Calculated properties

formula  system  method  remark  thermodynamic threshold (T = 0 K) [eV]
gas-phase dissociative electron attachment e⁻ + WF5(SMe) → WF5⁻ + SMe  -  PBE0-D3(BJ)//ωB97X-D3(BJ)  not checked against measurements  0.09
gas-phase dissociative ionization e⁻ + SiMe2(SiH3) → SiMe(SiH3)⁺ + CH3 + 2 e⁻  -  PBE0-D3(BJ)//ωB97X-D3(BJ)  not checked against measurements  10.52
gas-phase dissociative electron attachment e⁻ + Mo(iPrCp)H → MoH + iPrCp⁻  -  ωB97M-V//ωB97X-D3(BJ)  not checked against measurements; a ground state's spin is unsure  1.41
the gas-phase ion-pair formation e⁻ + CH2F2 → CH2F⁺ + F⁻ + e⁻  -  r²SCAN-D4//ωB97X-D3(BJ)  not checked against measurements  10.90
gas-phase ion-pair formation e⁻ + InCl2(OtBu) → InCl(OtBu)⁺ + Cl⁻ + e⁻  -  PBE0-D3(BJ)//ωB97X-D3(BJ)  not checked against measurements  7.52
process ZnCl(NSi$_{2}$H$_{6}$)(g) + e⁻ → Zn(NSi$_{2}$H$_{6}$)(g) + Cl⁺(g) + 2e⁻  -  r²SCAN-D4//ωB97X-D3(BJ)  not checked against measurements  17.51
reaction TiCl$_{2}$(OH)$_{2}$(g) + e⁻ → TiCl$_{2}$(OH)⁺(g) + OH(g) + 2e⁻  -  ωB97M-V//ωB97X-D3(BJ)  not checked against measurements  12.88
gas-phase dissociative electron attachment e⁻ + Hdmae → (CH3)2NCHCH2OH + H⁻  parent molecule: 2-dimethylaminoethanol  ωB97M-V//ωB97X-D3(BJ)  not checked against measurements  3.09
the gas-phase dissociative electron attachment e⁻ + V(OiPr)2 → V(OiPr)⁻ + OiPr  -  ωB97M-V//ωB97X-D3(BJ)  not checked against measurements  4.01
gas-phase dissociative electron attachment e⁻ + W(NMe2) → W⁻ + NMe2  -  B2GP-PLYP-D3(BJ)//ωB97X-D3(BJ)  not checked against measurements  2.76
Br⁻ formation from gaseous AlClBr$_{2}$ by electron-induced ion-pair dissociation, leaving AlClBr⁺  -  B2GP-PLYP-D3(BJ)//ωB97X-D3(BJ)  not checked against measurements  8.60
the gas-phase dissociative electron attachment e⁻ + GaH2(OMe) → GaH(OMe)⁻ + H  -  CCSD(T)//ωB97X-D3(BJ)  not checked against measurements  1.87
gas-phase dissociative ionization e⁻ + HfCpCl2 → HfCl2⁺ + Cp + 2 e⁻  -  r²SCAN-D4//ωB97X-D3(BJ)  not checked against measurements  12.03
the gas-phase dissociative electron attachment e⁻ + nPr → C2H5⁻ + CH2  parent molecule: propyl radical  ωB97M-V//ωB97X-D3(BJ)  not checked against measurements  4.44
dissociative (e, 2e) ionization of an isolated (GaF$_{3}$)2 cluster into GaF$_{3}$⁺ and GaF$_{3}$  -  PBE0-D3(BJ)//ωB97X-D3(BJ)  not checked against measurements  15.33
gas-phase dissociative ionization e⁻ + GaH(OMe)2 → Ga(OMe)2 + H⁺ + 2 e⁻  -  r²SCAN-D4//ωB97X-D3(BJ)  not checked against measurements  16.84
gas-phase dissociative electron attachment e⁻ + CuCl(C2Me2) → Cu(C2Me2) + Cl⁻  C2Me2: 2-butyne  B2GP-PLYP-D3(BJ)//ωB97X-D3(BJ)  not checked against measurements  1.58
gas-phase dissociative ionization e⁻ + Pd(allyl)F → Pd(allyl) + F⁺ + 2 e⁻  -  B2GP-PLYP-D3(BJ)//ωB97X-D3(BJ)  not checked against measurements  21.88
gas-phase dissociative electron attachment e⁻ + Zr(CH2SiMe3)Cl3 → Zr(CH2SiMe3)Cl2 + Cl⁻  -  B2GP-PLYP-D3(BJ)//ωB97X-D3(BJ)  not checked against measurements  1.67
gas-phase dissociative ionization e⁻ + Si(tBu)Cl2 → SiCl2 + tBu⁺ + 2 e⁻  -  CCSD(T)//ωB97X-D3(BJ)  not checked against measurements  8.53
reaction InH$_{2}$(OH)(g) + e⁻ → InH$_{2}$⁺(g) + OH⁻(g) + e⁻  -  PBE0-D3(BJ)//ωB97X-D3(BJ)  not checked against measurements  8.91
gas-phase dissociative ionization e⁻ + ZrCl4(SMe2) → ZrCl3(SMe2) + Cl⁺ + 2 e⁻  -  B2GP-PLYP-D3(BJ)//ωB97X-D3(BJ)  not checked against measurements  17.69
gas-phase dissociative ionization e⁻ + SiF4(thf) → SiF3(thf) + F⁺ + 2 e⁻  thf: tetrahydrofuran  ωB97M-V//ωB97X-D3(BJ)  not checked against measurements  24.33
gas-phase dissociative ionization e⁻ + SiMe(SH) → Si(SH) + CH3⁺ + 2 e⁻  -  ωB97M-V//ωB97X-D3(BJ)  not checked against measurements  12.88
gas-phase ion-pair formation e⁻ + SnMeF → SnF⁺ + CH3⁻ + e⁻  -  ωB97M-V//ωB97X-D3(BJ)  not checked against measurements  9.60
Br⁻ formation from gaseous LuBr$_{2}$ by electron-induced ion-pair dissociation, leaving LuBr⁺  -  CCSD(T)//ωB97X-D3(BJ)  not checked against measurements  7.55
gas-phase dissociative ionization e⁻ + OsCp2 → OsCp⁺ + Cp + 2 e⁻  -  r²SCAN-D4//ωB97X-D3(BJ)  not checked against measurements  12.74
the gas-phase dissociative ionization e⁻ + MoO(OEt) → Mo(OEt)⁺ + O + 2 e⁻  -  CCSD(T)//ωB97X-D3(BJ)  not checked against measurements; some of this molecule's thresholds have a large triples correction  13.89
the gas-phase dissociative electron attachment e⁻ + CFBr2I → CFBr2 + I⁻  -  r²SCAN-D4//ωB97X-D3(BJ)  not checked against measurements  -1.31
gas-phase dissociative electron attachment e⁻ + Ti(tBu)Cl3 → TiCl3⁻ + tBu  -  r²SCAN-D4//ωB97X-D3(BJ)  not checked against measurements  0.14
the gas-phase dissociative ionization e⁻ + AlCl2(NC4H8) → AlCl2 + NC4H8⁺ (rearranged) + 2 e⁻  ligand: pyrrolidino  ωB97M-V//ωB97X-D3(BJ)  not checked against measurements  9.20
gas-phase ion-pair formation e⁻ + MoO(NMe2)2 → Mo(NMe2)2⁺ + O⁻ + e⁻  -  B2GP-PLYP-D3(BJ)//ωB97X-D3(BJ)  not checked against measurements  11.39